* a free-standing (011) film of 8 cation layers cut from monoclinic (P21/c) Hf0.5Zr0.5O2, Hf and Zr in alternate planes, with 3 × (O added as a peroxide) on each face per 38 Å² cell: r2SCAN+rVV10 (remark: not checked against measurements) effective coordination number in cation layer 7 (counted from the face with the higher vacuum level) 7.1, effective coordination number in cation layer 8 (counted from the face with the higher vacuum level) 7.4